First-principles data

Q: What does transition-state theory on rev-vdW-DF2//r2SCAN+rVV10 give for the reaction Mo(CO)6 → Mo(CO)5* + CO* at a full inhibitor layer of methanesulfonic acid (bound by MeSO3H → CH3SO3* + ½ H2; 5.9 per nm²), less one molecule per cell, on bare Mo(110) slab (1.54 nm² cell, gas at 10 Pa) (remark: not checked against measurements; a by-product's leaving isn't counted; an unconfirmed saddle; the product can fall back, so it assumes a further step that takes 1 s; the reference layer relaxed to a lower form; with estimated vibrations)?
A: The log10 of the net rate per site in s⁻¹, ignoring competing reactions (150 °C) is -18.5, the log10 of the net rate per site in s⁻¹, ignoring competing reactions (250 °C) is -17.9 and the log10 of the net rate per site in s⁻¹, ignoring competing reactions (350 °C) is -17.4.

Q: What does ωB97M-V/SMD//B3LYP-D4 with no outer waters give for the uncharged aqueous species [TaO(C2H4NO2)(OH)2(H2O)] (distorted octahedral, singlet, ligand bound by 1 amine N and 1 carboxyl O; ligand, in any protonation state: glycinate)?
A: The HOMO energy is -10.494 eV, the LUMO energy (may be a diffuse state) is 0.691 eV, the continuum solvation energy is -208.0 kJ/mol and the dipole moment is 15.15 D.

Task: estimate the rev-vdW-DF2 result for Hf(NEt2)4 adsorbed on bare TiN(100) (coverage 0.56 per nm², intact) (remark: the same calculation in r2SCAN+rVV10 missed its lab check).
Answer: adsorption energy (negative if bound) -1.25 eV

Task: estimate the HSE06 (partly with r2SCAN force constants) + T-matrix and Boltzmann transport result for Sn replacing Al (Sn_Al) in sapphire (Al2O3) (charge +1, no free-carrier scattering, 1e20 defects/cm³, averaged over directions) (remark: the same calculation in r2SCAN missed its lab check on dopants that give free carriers; the defect's scattering is probably a little low).
Answer: reduction of the lattice thermal conductivity at 300 K 25 % and added thermal resistivity at 300 K 8.9 m K/kW

Q: What does r2SCAN+rVV10 give for polar orthorhombic (Pca21) ZrO2 with In on 3.12% of the cation sites and Ta on 3.12% of the cation sites (stress-free, one quasi-random Zr30InTaO64 cell, uniform polarization reversal with the polar and spacer layers swapping roles)?
A: The mean travel of the anions relative to the cations is 0.574 Å and the effective charge of an anion over its travel is -1.97 e.

Q: What does DFT-r2SCAN give for an O atom (bonded to 1 In, 1 Ga and 2 Zn; 3.08 Å from the defect) at interstitial H (charge -1; as H on metal; nearest metals In at 1.7 Å, In at 3.1 Å, In at 3.3 Å, Ga at 3.6 Å and Zn at 3.7 Å) in amorphous In-Ga-Zn oxide (In:Ga:Zn = 3:1:2) (remark: such values missed their lab check; a learned potential made the glass; usually not the lowest form at this charge)?
A: The quadrupole coupling C_Q of ¹⁷O is 2.24 MHz and the field-gradient asymmetry η is 0.16.

Q: What does RPBE ΔSCF on r2SCAN+rVV10 geometries give for a surface Ru atom (bonded to H, 6 Al and 4 Ru; 0.1 Å above the adsorbate-free surface's top heavy atom; one of 2 alike) beside adsorbed atomic H on clean RuAl(110) surface (coverage 1.00 per nm²) (remark: its lab check passed, but had no case like this)?
A: The core-level Ru 3d5/2 binding-energy shift (relative to the substrate's own line) is -0.05 eV.

Q: What does ωB97M-V/SMD//B3LYP-D4 with 12 explicit outer waters give for the aqueous equilibrium [HfCl(H2O)7]³⁺ + Cl⁻ ⇌ [HfCl2(H2O)5]²⁺ + 2 H2O (remark: this method missed its lab check; the method's mean absolute error on like measurements is 1.8 log units)?
A: The log10 of the binding constant at 25 °C is 0.6 and the standard Gibbs energy of reaction at 25 °C is -3.6 kJ/mol.

Task: estimate the HSE06 (partly with r2SCAN force constants) + T-matrix and Boltzmann transport result for Li replacing Sn (Li_Sn) in rutile SnO2 (space group No. 136) (charge -3, no free-carrier scattering, averaged over directions) (remark: the same calculation in r2SCAN missed its lab check on dopants that give free carriers; the defect's scattering is probably a little low).
Answer: lattice thermal conductivity at 300 K (1e17 defects/cm³) 47.7 W/(m K), lattice thermal conductivity at 300 K (1e18 defects/cm³) 47.4 W/(m K), lattice thermal conductivity at 300 K (1e19 defects/cm³) 44.5 W/(m K), lattice thermal conductivity at 300 K (1e20 defects/cm³) 30.6 W/(m K) and lattice thermal conductivity at 300 K (1e21 defects/cm³) 12.6 W/(m K)

Q: What does transition-state theory on rev-vdW-DF2//r2SCAN+rVV10 (no better than guessing on published processes) give for the initial uptake of MoCl5 after the inhibitor pyridine (100 Pa; a layer with a one-molecule gap in each cell wherever it stays) on bare molybdenum(110) versus amorphous Ta2O5, OH coverage 4.7 nm⁻² (precursor at 10 Pa) (remark: this method missed its lab check on sticking probabilities; first steps on ideal surfaces, not a film's selectivity; one patch of a glass that a learned potential made; the slab has a lower form; this approach missed its lab check on selectivity; uptake on Mo(110) may be too high; uptake on Ta2O5 may be too high)?
A: The log10 of the uptake rate on Mo(110) over that on Ta2O5 (250 °C) is 0.0 and the log10 of the uptake rate on Mo(110) over that on Ta2O5 (400 °C) is -0.2.

Task: estimate the transition-state theory on HSE06-D3(BJ)//r2SCAN+rVV10 result for the reaction O-H* + O-MoO2Cl* → (O)2MoO2* + HCl (later ligand exchange; following O-H* + MoO2Cl2 → O-MoO2Cl* + HCl; the grafted Mo is bonded to one O and one OH of the surface) on amorphous InGaZnO4 with 6.9 OH/nm² (1.16 nm² cell) (remark: r2SCAN+rVV10 missed its lab check on barriers; one patch of a glass that a learned potential made; the products lie above the transition state).
Answer: log10 of the rate constant of crossing the barrier in s⁻¹ (100 °C) 5.4, log10 of the rate constant of crossing the barrier in s⁻¹ (200 °C) 6.9, log10 of the rate constant of crossing the barrier in s⁻¹ (300 °C) 7.8 and log10 of the rate constant of crossing the barrier in s⁻¹ (400 °C) 8.5

Task: estimate the r2SCAN+rVV10 result for (Zn, Ti)-codoped w-GaN with Zn on 16.7% and Ti on 16.7% of cation sites ((0001) film at -2% biaxial strain, one quasi-random Ga32Zn8Ti8N48 cell) (remark: not checked against measurements).
Answer: static permittivity perpendicular to c (at fixed strain) 10.92 and static permittivity along c (at fixed strain) 12.50

Task: estimate the LAK on r2SCAN geometries result for an O atom (bonded to 2 In, 1 Ga and 1 Zn; 2.68 Å from the defect) at interstitial H (charge +1; as a hydroxyl; nearest metals Ga at 2.3 Å, Zn at 2.4 Å, Zn at 2.5 Å, Zn at 2.6 Å and In at 3.1 Å) in In-Ga-Zn oxide (amorphous, 1:1:2 metal atomic ratio) (remark: such values missed their lab check; a learned potential made the glass).
Answer: quadrupole coupling C_Q of ¹⁷O 1.38 MHz

Q: What does ωB97M-V/SMD//B3LYP-D4 give for the formation of TeH(GeH3) and GeH2F(OH) from HF and Te(GeH3)(GeH2OH) in aqueous solution (undissociated molecules at 1 mol/L in pure water, no explicit solvent) (remark: checked against only a few measurements; the continuum hydrates HF too weakly)?
A: The Gibbs energy of reaction at 25 °C is -14.3 kJ/mol and the electronic energy of reaction is 1.2 kJ/mol.

Task: estimate the r2SCAN+rVV10//rev-vdW-DF2 result for *CH3NC → *CH2NC + *H over Ru(0001) (remark: not checked against measurements).
Answer: reaction energy (each species adsorbed separately) -0.03 eV

Q: What does DFT-PBEsol give for wurtzite AlN with Yb on 25% of the cation sites (stress-free, one quasi-random Al36Yb12N48 cell) (remark: not checked against measurements)?
A: The lattice constant a is 3.273 Å and the lattice constant c is 5.083 Å.

Q: What does DFT-r2SCAN give for interstitial N atom at the (113) twin interface of TiSi2 (C54) (most stable interstitial site, one solute atom per 0.72 nm², with a the shortest axis and c the longest) (remark: not checked against measurements)?
A: The segregation energy from an interstitial site in bulk TiSi2 (negative if bound) is -1.83 eV.

Task: estimate the DD-RSH-CAM result for an interstitial Mo atom (Mo_i) in tetragonal TiBaO3 (space group No. 99) (remark: the perfect host is probably unstable at 0 K; a lower state may be missing; less sure for a partly filled d or f shell; an unsure finite-size correction; this method missed its lab check).
Answer: transition level above valence band (+6/+5) 1.87 eV and transition level below conduction band (+6/+5) 2.49 eV

Task: estimate the scalar-relativistic r2SCAN result for an isolated pair of neutral P and Ta atoms (lowest electronic state found, spin-unrestricted) (remark: spin-contaminated, so the true ground state's may differ).
Answer: net number of unpaired spins (1.2 Å apart) 2, net number of unpaired spins (1.5 Å apart) 0.00, net number of unpaired spins (1.6 Å apart) 0.00, net number of unpaired spins (1.8 Å apart) 0.00 and net number of unpaired spins (2 Å apart) 0.00

Q: What does HISS give for oxygen vacancy near the a-SiO2/a-InGaZnO4 interface (6.3 Å into the amorphous InGaZnO4 from interface 2, total charge 0, reaction: the O vacancy + H2 → 2 H on its cations) (remark: one path at one site in one model; an end point may not be fully relaxed; more than one step, with one saddle converged; the products have a lower arrangement; not checked against measurements)?
A: The reverse barrier is 1.09 eV.

Task: estimate the HISS result for Rh replacing Si (Rh_Si) in 4H-SiC (space group No. 186) (on the hexagonal site of Si, net spin 2 μB at charge -1 and 3 μB at charge -2) (remark: such barriers missed their lab check, and real ones can be far lower).
Answer: classical capture barrier from the configuration-coordinate curves (electron capture at charge -1) 0.14 eV and Marcus capture barrier (electron capture at charge -1) 0.15 eV

Task: estimate the PBE0-D3(BJ)//ωB97X-D3(BJ) result for the gas-phase ion-pair formation e⁻ + MoCl4(OtBu) → MoCl4⁻ + OtBu⁺ (rearranged) + e⁻ (remark: not checked against measurements).
Answer: thermochemical threshold energy at 0 K 5.61 eV

Q: What does PBE0-D3(BJ)//ωB97X-D3(BJ) give for the gas-phase dissociative electron attachment e⁻ + SiCl2(OtBu) → SiCl2 + OtBu⁻ (remark: not checked against measurements)?
A: The thermochemical threshold energy at 0 K is 1.46 eV.

Task: estimate the r2SCAN ΔSCF on r2SCAN+rVV10 geometries result for a C atom (in C6H5CoO; bonded to O and Co, and to 3 W of the surface) of the adsorbed product of the step CoCp(CO)2 → Co(C5H5)(CO)* + CO* on W(110) (clean surface) (coverage 0.88 per nm²) (remark: its lab check passed, but had no case like this; the product may have lower forms).
Answer: core-level C 1s binding energy (from the Fermi level, calibrated to one measured line) 284.45 eV